formula; symmetry; functional; result
Co2Zr3B2N3; I4/mmm; r2SCAN; "bare intraband plasma frequency ħω_p 3.79 eV; lowest principal unscreened plasma frequency 2.51 eV; lowest plasmon energy 15.74 eV; αs (opaque sample) 55 %; daylight transmission at 10 nm thickness 34 %; width of the energy range where the principal components of Re ε differ in sign 0.00 eV"
Y6ZnSe3S2; C2/m; r2SCAN; "bare intraband plasma frequency ħω_p 3.29 eV; lowest principal unscreened plasma frequency 3.04 eV; lowest plasmon energy 16.79 eV; plasmonic FOM (−Re ε/Im ε) at 633 nm 0.19; αs (opaque sample) 53 %; daylight transmission at 10 nm thickness 52 %"
La2Pt4CuSn3 intermetallic; P-4m2; r2SCAN; "bare intraband plasma frequency ħω_p 4.02 eV; lowest principal unscreened plasma frequency 2.61 eV; lowest plasmon energy 12.40 eV; αs (opaque sample) 44 %; daylight transmission at 10 nm thickness 31 %; width of the energy range where the principal components of Re ε differ in sign 0.00 eV"
TiTaRhAu intermetallic; P4mm; r2SCAN; "bare intraband plasma frequency ħω_p 3.54 eV; lowest principal unscreened plasma frequency 2.22 eV; lowest plasmon energy 13.26 eV; αs (opaque sample) 43 %; daylight transmission at 10 nm thickness 19 %; width of the energy range where the principal components of Re ε differ in sign 0.00 eV"
LaYIn6 intermetallic; P-6m2; r2SCAN; "bare intraband plasma frequency ħω_p 3.83 eV; lowest principal unscreened plasma frequency 3.38 eV; lowest plasmon energy 12.03 eV; plasmonic FOM (−Re ε/Im ε) at 633 nm 0.69; αs (opaque sample) 31 %; daylight transmission at 10 nm thickness 18 %"
LiMg2Rh intermetallic; Fm-3m; r2SCAN; "bare intraband plasma frequency ħω_p 6.05 eV; lowest plasmon energy 5.83 eV; plasmonic FOM (−Re ε/Im ε) at 633 nm 0.92; αs (opaque sample) 29 %; daylight transmission at 10 nm thickness 34 %; average interband contribution to Im(ε) in the 800–2500 nm range 30"
WPt9Cu2; P4/mmm; r2SCAN; "bare intraband plasma frequency ħω_p 4.20 eV; lowest principal unscreened plasma frequency 3.39 eV; plasmonic FOM (−Re ε/Im ε) at 633 nm 0.52; αs (opaque sample) 30 %; daylight transmission at 10 nm thickness 13 %; width of the energy range where the principal components of Re ε differ in sign 0.00 eV"
WNi2Cu intermetallic; P4/mmm; r2SCAN; "bare intraband plasma frequency ħω_p 5.57 eV; lowest principal unscreened plasma frequency 5.13 eV; lowest plasmon energy 13.32 eV; plasmonic FOM (−Re ε/Im ε) at 633 nm 0.44; αs (opaque sample) 34 %; daylight transmission at 10 nm thickness 22 %"
platinum copper antimonide (Pt4Cu3Sb); I4/mmm; r2SCAN; "bare intraband plasma frequency ħω_p 6.32 eV; lowest principal unscreened plasma frequency 5.76 eV; plasmonic FOM (−Re ε/Im ε) at 633 nm 0.13; αs (opaque sample) 38 %; daylight transmission at 10 nm thickness 24 %; width of the energy range where the principal components of Re ε differ in sign 0.00 eV"
Y4Cu2ZnAl intermetallic; R-3m; r2SCAN; "bare intraband plasma frequency ħω_p 3.29 eV; lowest plasmon energy 12.49 eV; αs (opaque sample) 48 %; daylight transmission at 10 nm thickness 34 %; width of the energy range where the principal components of Re ε differ in sign 0.00 eV; average interband contribution to Im(ε) in the 800–2500 nm range 21"
yttrium silver silicide (Y3Ag2Si4); C2/m; r2SCAN; "bare intraband plasma frequency ħω_p 3.37 eV; lowest principal unscreened plasma frequency 2.66 eV; lowest plasmon energy 14.73 eV; αs (opaque sample) 48 %; daylight transmission at 10 nm thickness 27 %; width of the energy range where the principal components of Re ε differ in sign 0.00 eV"
titanium nickel antimonide (Ti4Ni15Sb); P4/mmm; r2SCAN; "bare intraband plasma frequency ħω_p 1.85 eV; lowest principal unscreened plasma frequency 0.58 eV; lowest plasmon energy 14.95 eV; plasmonic FOM (−Re ε/Im ε) at 633 nm 0.08; αs (opaque sample) 37 %; daylight transmission at 10 nm thickness 11 %"
strontium yttrium sulfide (SrY4S6); Cmcm; r2SCAN; "bare intraband plasma frequency ħω_p 2.77 eV; lowest principal unscreened plasma frequency 0.61 eV; lowest plasmon energy 1.71 eV; energy width of the transparent range above the plasmon 1.35 eV; plasmonic FOM (−Re ε/Im ε) at 633 nm 0.10; αs (opaque sample) 62 %"
CaAuInGa intermetallic; Cmc21; r2SCAN; "bare intraband plasma frequency ħω_p 4.70 eV; lowest principal unscreened plasma frequency 4.34 eV; lowest plasmon energy 11.88 eV; plasmonic FOM (−Re ε/Im ε) at 633 nm 0.13; αs (opaque sample) 39 %; daylight transmission at 10 nm thickness 23 %"
yttrium nickel platinum germanide (Y2NiPt3Ge4); P-4m2; r2SCAN; "bare intraband plasma frequency ħω_p 4.77 eV; lowest principal unscreened plasma frequency 4.19 eV; lowest plasmon energy 16.69 eV; plasmonic FOM (−Re ε/Im ε) at 633 nm 0.37; αs (opaque sample) 42 %; daylight transmission at 10 nm thickness 37 %"
yttrium nickel copper germanide (Y2Ni3CuGe4); P-4m2; r2SCAN; "bare intraband plasma frequency ħω_p 5.16 eV; lowest principal unscreened plasma frequency 4.46 eV; lowest plasmon energy 16.46 eV; plasmonic FOM (−Re ε/Im ε) at 633 nm 0.31; αs (opaque sample) 42 %; daylight transmission at 10 nm thickness 40 %"
Ti2CuAl3 intermetallic; R-3m; r2SCAN; "bare intraband plasma frequency ħω_p 3.48 eV; lowest principal unscreened plasma frequency 3.33 eV; lowest plasmon energy 17.05 eV; plasmonic FOM (−Re ε/Im ε) at 633 nm 0.02; αs (opaque sample) 44 %; daylight transmission at 10 nm thickness 25 %"
Y2Ga3; Fdd2; r2SCAN; "bare intraband plasma frequency ħω_p 2.86 eV; lowest principal unscreened plasma frequency 2.16 eV; lowest plasmon energy 13.96 eV; plasmonic FOM (−Re ε/Im ε) at 633 nm 0.05; αs (opaque sample) 43 %; daylight transmission at 10 nm thickness 24 %"
strontium nickel rhodium antimonide (Sr2NiRh3Sb4); P-4m2; r2SCAN; "bare intraband plasma frequency ħω_p 4.19 eV; lowest principal unscreened plasma frequency 2.77 eV; lowest plasmon energy 14.53 eV; plasmonic FOM (−Re ε/Im ε) at 633 nm 0.34; αs (opaque sample) 42 %; daylight transmission at 10 nm thickness 44 %"
palladium aluminum telluride (Pd9Al2Te); P4/mmm; r2SCAN; "bare intraband plasma frequency ħω_p 2.94 eV; lowest principal unscreened plasma frequency 2.67 eV; plasmonic FOM (−Re ε/Im ε) at 633 nm 0.16; αs (opaque sample) 37 %; daylight transmission at 10 nm thickness 17 %; width of the energy range where the principal components of Re ε differ in sign 0.00 eV"
MgAg9Zn2 intermetallic; P4/mmm; r2SCAN; "bare intraband plasma frequency ħω_p 8.31 eV; lowest principal unscreened plasma frequency 8.21 eV; plasmonic FOM (−Re ε/Im ε) at 633 nm 5.9; αs (opaque sample) 13 %; daylight transmission at 10 nm thickness 51 %; width of the energy range where the principal components of Re ε differ in sign 0.00 eV"
Zr3CoZn intermetallic; C2/m; r2SCAN; "bare intraband plasma frequency ħω_p 2.51 eV; lowest principal unscreened plasma frequency 2.04 eV; lowest plasmon energy 15.59 eV; plasmonic FOM (−Re ε/Im ε) at 633 nm 0.27; αs (opaque sample) 38 %; daylight transmission at 10 nm thickness 22 %"
MgZrRh2 intermetallic; P4/mmm; r2SCAN; "bare intraband plasma frequency ħω_p 3.26 eV; lowest principal unscreened plasma frequency 3.13 eV; lowest plasmon energy 14.19 eV; αs (opaque sample) 43 %; daylight transmission at 10 nm thickness 23 %; width of the energy range where the principal components of Re ε differ in sign 0.00 eV"
palladium tin phosphide (Pd6Sn2P); P-62m; r2SCAN; "bare intraband plasma frequency ħω_p 4.20 eV; lowest principal unscreened plasma frequency 3.98 eV; lowest plasmon energy 14.51 eV; plasmonic FOM (−Re ε/Im ε) at 633 nm 0.15; αs (opaque sample) 42 %; daylight transmission at 10 nm thickness 20 %"